Simulation summary

Crystal  Symmetry  Case  Theory  Remark  Result
anatase titanium dioxide  I41/amd  V(Ti), charge -3, spin 1/2, about C2v symmetry, nucleus: O with 2 Ti at 1.98 Å, with the most spin  r2SCAN on HSE06 geometries  this charge is never the stable one  quadrupolar coupling constant χ of oxygen-17 -13.9 MHz; spin-up minus spin-down electron count in the atom's Voronoi cell 0.839 electrons
dissociative electron attachment to gas-phase RuBr2(CO)4 producing RuBr2(CO)3⁻ and CO  -  -  ωB97M-V//ωB97X-D3(BJ)  not checked against measurements  thermochemical reaction threshold ΔE(0 K) -1.58 eV
orthorhombic Hf0.5Zr0.5O2(100)/amorphous SiO2 stack  -  Si atom (bonded to 4 O at 1.59 to 1.82 Å; 2.9 Å from the defect's centre; 6.1 Å into the amorphous SiO2 from the interface) at an O vacancy (charge +2; 4.6 Å into the amorphous SiO2 from the interface) in a stack  r2SCAN ΔSCF on HSE06 geometries  atoms' shifts narrowly missed their lab check; one small model of the interface; the alloy is an ordered stand-in; atoms move off their sites; the frozen core made Si's shifts 12% too large in test molecules; not converged with the cell's size  Si 2p binding energy shift relative to the average inside the defect-free amorphous SiO2 1.48 eV
loss of one H atom from adsorbed CH3N(CH3)CH2CH2NCH3 to the surface, forming CH3N(CH3)CH2CH2NCH2* and H*, on Si-terminated CoSi2(111)  -  -  optB88-vdW//rev-vdW-DF2  not checked against measurements  surface reaction energy ΔE, each adsorbate in its own cell 0.43 eV